Calculations on the product adduct in the gas-phase ligand-exchange reaction of MoCl4 with SiH2I2 to give MoCl3I and SiH2ClI (spin multiplicity 3) with ωB97X-D3(BJ) yield a silicon–chlorine distance for the bond that the reaction forms of 2.09 Å and a Mayer bond index of the Si-Cl bond that the reaction creates of 0.97.
With ωB97X-D3(BJ), we obtain for the activated complex in the gas-phase protolytic reaction between SiCl(CH3)3 and N2H4 that yields Si(CH3)3(NHNH2) and HCl (on the singlet surface) a breaking Si–Cl bond length of 2.39 Å, a MBO(Si–Cl) for the breaking bond of 0.69, a breaking H–N bond length of 1.02 Å, a MBO(H–N) for the breaking bond of 0.93, a length of the developing silicon–nitrogen bond of 2.01 Å and a forming-bond Si-N Mayer BO of 0.70.
Calculations on the transition state in the aqueous cleavage of the Si-Cl bond of Si(OSiH3)(OH)2-Cl (a cluster model of SiO2 with leftover Cl) by OH⁻ (3 further explicit waters, etchant at 1 mol/L, direct path with no adduct; at this point: Si-O forms and Si-Cl breaks) with B3LYP-D4/C-PCM yield a Si–Cl distance to the leaving group of 2.302 Å, a magnitude of the imaginary wavenumber of 155 cm^-1, a r(Si–O, forming) of 2.189 Å and a bond angle between the attacking and departing groups of 171 deg.
With ωB97X-D3(BJ), we obtain for the activated complex in the gas-phase protolytic reaction between SiCl(CH3)3 and CH3OH that yields Si(CH3)3(OCH3) and HCl (on the singlet surface) a breaking Si–Cl bond length of 2.41 Å, a MBO(Si–Cl) for the breaking bond of 0.67, a breaking H–O bond length of 0.99 Å, a MBO(H–O) for the breaking bond of 0.85, a length of the developing silicon–oxygen bond of 2.03 Å and a forming-bond Si-O Mayer BO of 0.51.
Calculations on the first transition state in the aqueous cleavage of the Si-Cl bond of Si(SiH3)3-Cl (a cluster model of silicon after a halogen's etch) by H3PO4 (3 further explicit waters, etchant at 1 mol/L, associative path; at this point: Si-O forms) with B3LYP-D4/C-PCM yield a Si–Cl distance to the leaving group of 2.304 Å, a magnitude of the imaginary wavenumber of 60 cm^-1, a r(Si–O, forming) of 2.208 Å and a bond angle between the attacking and departing groups of 178 deg.
With ωB97X-D3(BJ), we obtain for the transition state (TS) of SiCl(CH3)3(g) + cyclo[NHSiH2NHSiH2](g) → Si(CH3)3(NHSiH2NHSiH2Cl)(g) (singlet path; second reactant: a molecular model of a silazane ring of two Si; surface modeled: silicon nitride) a breaking Si–Cl bond length of 2.43 Å, a MBO(Si–Cl) for the breaking bond of 0.61, a breaking Si–N bond length of 1.82 Å, a MBO(Si–N) for the breaking bond of 0.82, a length of the developing silicon–nitrogen bond of 2.01 Å and a forming-bond Si-N Mayer BO of 0.65.
With ωB97X-V, we obtain for the transition state of the gas-phase oxidative addition W(CO)5 + SiH2Cl2 → W(SiH2Cl)Cl(CO)5 (singlet path) a breaking Si–Cl bond length of 2.22 Å, a MBO(Si–Cl) for the breaking bond of 0.83, a length of the developing tungsten–silicon bond of 3.00 Å, a forming-bond W-Si Mayer BO of 0.31, a length of the developing tungsten–chlorine bond of 2.58 Å and a forming-bond W-Cl Mayer BO of 0.39.
With B3LYP-D4/C-PCM, we obtain for the second transition state in the aqueous cleavage of the Si-Cl bond of SiH3-Cl by water (helped by HF) (3 further explicit waters, etchant at 1 mol/L, associative path; at this point: Si-Cl breaks and 4 H transfers) a Si–Cl distance to the leaving group of 2.703 Å and a magnitude of the imaginary wavenumber of 417 cm^-1.
With PBE0-D3(BJ), we obtain for gaseous SiCl4(AsH3) a Si-Cl bond length (central atom to ligand) of 2.021 Å, a Si-As bond length (central atom to ligand) of 4.204 Å, a partial charge on the central Si from IAO population analysis of 1.13 e and a QTAIM charge on the central Si of 2.96 e.
Calculations on the second transition state in the aqueous cleavage of the Si-Cl bond of Si(OSiH3)3-Cl (a cluster model of SiO2 with leftover Cl) by water (helped by HF) (3 further explicit waters, etchant at 1 mol/L, associative path; at this point: Si-Cl breaks and H transfer) with B3LYP-D4/C-PCM yield a Si–Cl distance to the leaving group of 2.624 Å and a magnitude of the imaginary wavenumber of 48 cm^-1.
Calculations on the intermediate in the aqueous cleavage of the Si-Cl bond of SiCl3-Cl by HF2⁻ (3 further explicit waters, etchant at 1 mol/L, associative path; at this point: adduct) with B3LYP-D4/C-PCM yield a Si–Cl distance to the leaving group of 2.114 Å, a length of the new Si-F bond of 1.697 Å and an angle between the newly formed bond and the leaving-group bond of 89 deg.
Calculations on the pre-reactive complex for the oxidative addition reaction IrCl(CO)2 + SiH2Cl2 → Ir(SiH2Cl)Cl2(CO)2 in the gas phase (multiplicity: singlet) with ωB97X-D3(BJ) yield a length of the Si–Cl bond that is cleaved in the reaction of 2.13 Å, a Mayer bond order of the Si–Cl bond broken in the reaction of 0.89, an iridium–silicon distance for the bond that the reaction forms of 3.66 Å, a Mayer bond index of the Ir-Si bond that the reaction creates of 0.00, an iridium–chlorine distance for the bond that the reaction forms of 2.43 Å and a Mayer bond index of the Ir-Cl bond that the reaction creates of 0.39.
Calculations on the transition state (TS) of HCl(g) + cyclo[OSiH2OSiH2OSiH2OSiH2](g) → HOSiH2OSiH2OSiH2OSiH2Cl(g) (singlet path; second reactant: a molecular model of a siloxane ring of four Si; surface modeled: silica) with ωB97X-D3(BJ) yield a length of the developing silicon–chlorine bond of 2.53 Å and a forming-bond Si-Cl Mayer BO of 0.54.
With ωB97X-D3(BJ), we obtain for the transition state of the gas-phase insertion SiHCl3 + SiCl2 → SiHCl2SiCl3 (singlet path) a breaking Si–Cl bond length of 2.18 Å, a MBO(Si–Cl) for the breaking bond of 0.85, a forming Si–Si bond length of 2.56 Å, a Mayer bond order (MBO) of the Si–Si bond being formed of 0.53, a length of the developing silicon–chlorine bond of 2.51 Å and a forming-bond Si-Cl Mayer BO of 0.45.
With ωB97X-D3(BJ), we obtain for the gas-phase silylation SiHCl3 + SiHCl3 → SiHCl2SiCl3 + HCl a Si-Cl distance (reacting bond in the reactant) of 2.03 Å, a Si-Cl Mayer bond order (reacting bond in the reactant) of 1.22, a H-Si distance (reacting bond in the reactant) of 1.47 Å, a H-Si Mayer bond order (reacting bond in the reactant) of 0.94 and a Hirshfeld charge on the Si in the reactant of 0.35 e.
Calculations on the gas-phase reaction between SiCl(CH3)3 and SiH2 yielding the insertion product CH3Si(CH3)2SiH2Cl with ωB97X-D3(BJ) yield a Si···Cl separation in the product after cleavage of this bond of 3.54 Å, a BO_Mayer(Si–Cl) of the broken bond in the product of 0.00, a Si-Si distance (new bond in the product) of 2.33 Å, a Si-Si Mayer bond order (new bond in the product) of 0.91, a newly formed Si–Cl bond distance in the product of 2.08 Å and a Mayer bond index for the Si-Cl bond formed in the product of 1.08.
Calculations on the post-reactive complex for SiCl(CH3)3 + Si(OH)(OSiH3)3 → Si(OH)(CH3)3 + SiCl(OSiH3)3 (gas phase) (singlet; second reactant: a molecular model of a lone silanol; surface modeled: silica) with ωB97X-D3(BJ) yield a length of the Si–Cl bond that is cleaved in the reaction of 4.04 Å, a Mayer bond order of the Si–Cl bond broken in the reaction of 0.00, a length of the Si–O bond that is cleaved in the reaction of 3.24 Å, a Mayer bond order of the Si–O bond broken in the reaction of 0.06, a silicon–oxygen distance for the bond that the reaction forms of 1.67 Å and a Mayer bond index of the Si-O bond that the reaction creates of 1.11.
Calculations on the reactant-side complex (gas-phase ligand exchange, SiCl4 + Al(C2H5)3 → SiCl3CH2CH3 + Al(C2H5)2Cl) (multiplicity: singlet) with ωB97X-D3(BJ) yield a length of the Si–Cl bond that is cleaved in the reaction of 2.04 Å, a Mayer bond order of the Si–Cl bond broken in the reaction of 1.13, a length of the Al–C bond that is cleaved in the reaction of 1.97 Å, a Mayer bond order of the Al–C bond broken in the reaction of 1.05, a silicon–carbon distance for the bond that the reaction forms of 3.93 Å and a Mayer bond index of the Si-C bond that the reaction creates of 0.00.
Calculations on the reactant complex of the gas-phase reaction HfCpCl3 + SiH(NH2)3 → HfHCpCl2 + SiCl(NH2)3 (singlet; second reactant: a molecular model of a hydride on nitride; surface modeled: silicon nitride) with ωB97X-D3(BJ) yield a silicon–chlorine distance for the bond that the reaction forms of 3.21 Å and a Mayer bond index of the Si-Cl bond that the reaction creates of 0.06.
Calculations on the second transition state in the aqueous cleavage of the Si-Cl bond of SiCl(OH)2-Cl by HF (3 further explicit waters, etchant at 1 mol/L, associative path; at this point: Si-Cl breaks) with B3LYP-D4/C-PCM yield a Si–Cl distance to the leaving group of 2.544 Å and a magnitude of the imaginary wavenumber of 93 cm^-1.
Calculations on gaseous SiCl2(py) (py: pyridine) with PBE0-D3(BJ) yield a Si-Cl bond length (central atom to ligand) of 2.145 Å, a Si-N bond length (central atom to ligand) of 2.015 Å, a partial charge on the central Si from IAO population analysis of 0.47 e and a QTAIM charge on the central Si of 1.53 e.
Calculations on the gas-phase formation of SiH3SiCl3 and SiH3Cl from SiCl4 and Si2H6 by silylation with ωB97X-D3(BJ) yield a first reactant's reacting Si–Cl bond length of 2.02 Å, a first-reactant Mayer bond order for the Si–Cl bond that undergoes reaction of 1.25, a Hirshfeld stockholder charge of the first reactant's silicon atom of 0.34 e, a second-reactant Si-Si bond length for the bond that reacts of 2.33 Å, a Si–Si Mayer BO (reacting bond of reactant 2) of 0.95 and a Si Hirshfeld charge (reaction site, second reactant) of 0.2 e.
Calculations on gaseous SiCl2(NMe2) (name: dichloro(dimethylamido)silicon) with ωB97X-D3(BJ) yield a centre-to-ligand Si–Cl distance of 2.065 Å, an interatomic distance d(Si-N) of 1.707 Å, a chlorine–silicon–chlorine angle of 109 deg and a chlorine–silicon–nitrogen angle of 108 deg.
Calculations on the transition state of the gas-phase reaction SiCl(CH3)3 + Si(NH2)(OSiH3)3 → Si(CH3)3(NHSi(OSiH3)3) + HCl (singlet path, step 2 of 2; second reactant: a molecular model of an amino group on oxide; surface modeled: silicon oxynitride) with ωB97X-D3(BJ) yield a length of the Si–Cl bond that is cleaved in the reaction of 3.80 Å, a Mayer bond order of the Si–Cl bond broken in the reaction of 0.04, a length of the H–N bond that is cleaved in the reaction of 1.34 Å, a Mayer bond order of the H–N bond broken in the reaction of 0.33, a silicon–nitrogen distance for the bond that the reaction forms of 1.80 Å and a Mayer bond index of the Si-N bond that the reaction creates of 0.90.